Simulation summary

Li₅Ag(PO₄)₂ in Pm
functional: r²SCAN
shear modulus: 38 GPa
Young's modulus: 97 GPa

LiSr₂Ge₃ (011) in Fddd
functional: r2SCAN+rVV10
ionization potential: 2.83 eV

FeCo3Si8 in Pm-3m, spin-orbit: if heavy
functional: anisotropic Eliashberg theory in r2SCAN
superconducting temperature by anisotropic Eliashberg theory in r2SCAN, with any correction for spin-orbit coupling: 5.8 K

FeRuSi₂ in Fm3̄m, spin-orbit: if heavy
functional: r²SCAN
resistivity at 300 K of a square wire 8 nm wide in r2SCAN, with any correction for spin-orbit coupling: 34.1 μΩ cm

Ba₃MgTe₂S₃ in P6₃/m, temperature: 600, bands: hse06, carriers: electrons, doping: 19
functional: strained cells' levels (r2SCAN, without spin-orbit coupling)
electrons' deformation potential: 3.1 eV

Na₂InIrS₄ in R3̄m
functional: r²SCAN
shear modulus: 40 GPa
Young's modulus: 99 GPa

Zn₃Be₂S₅ (102̄) in C2
functional: r²SCAN
surface energy: 0.59 J/m²

CuAlSi₂As₄ in Pc
functional: HSE06
calculated least direct gap: 1.58 eV

Lu₃Ge₂Si₂ in Immm, spin-orbit: if heavy
functional: the Boltzmann equation for a metal (on r2SCAN's electron-phonon coupling, with PBEsol's spin-orbit correction)
phonon-limited resistivity at 300 K in r2SCAN, with any correction for spin-orbit coupling: 34.84 μΩ cm
phonon-limited resistivity at 300 K along the best direction in r2SCAN, with any correction for spin-orbit coupling: 22.51 μΩ cm
ratio of the highest to the lowest resistivity by direction in r2SCAN, with any correction for spin-orbit coupling: 2.69
mean free path of electrons at 300 K in r2SCAN, with any correction for spin-orbit coupling: 8.6 nm
Drude lifetime of the electrons at 300 K: 13.1 fs
resistivity at 300 K of a square wire 8 nm wide in r2SCAN, with any correction for spin-orbit coupling: 40.6 μΩ cm

ordered In₁.₅Ga₀.₅O₃ in R3, carriers: electrons
functional: PBEsol, with HSE06's band energies
electron mobility from full matrix elements, along the best axis: 480 cm²/(V s)
electron mobility in the basal plane, where the crystal is tetragonal, trigonal or hexagonal: 480 cm²/(V s)
electron mobility along c, where the crystal is tetragonal, trigonal or hexagonal: 400 cm²/(V s)
weighted electron mobility, the mobility times the density-of-states mass to the power 3/2: 45 cm²/(V s)
momentum relaxation time of electrons: 57 fs
size of the Seebeck coefficient with 10¹⁸ electrons per cm³, by that model: 250 μV/K

KCuTe2Se2 in P21
functional: r²SCAN
calculated band gap: 0.83 eV

ReOs2GaGe4 in Pnn2
functional: r²SCAN
energy of formation: -0.03 eV per atom

TlBiO₃ in R3c
functional: r²SCAN
Debye mean of the sound speeds: 1.25 km/s
highest sound speed in any direction: 3.85 km/s
lowest sound speed in any direction: 0.58 km/s
acoustic impedance of a polycrystal: 30.2 MRayl
least lattice thermal conductivity at 300 K by Cahill's model: 0.48 W/(m K)

KPS₂ in Cc
functional: r2SCAN+rVV10
shear modulus: 10 GPa
Young's modulus: 26 GPa

BiScSe in P4/nmm, (110) surface
functional: r2SCAN+rVV10
surface energy: 0.55 J/m²

ReGaSi in P4/nmm
functional: r²SCAN
shear modulus: 171 GPa
Young's modulus: 408 GPa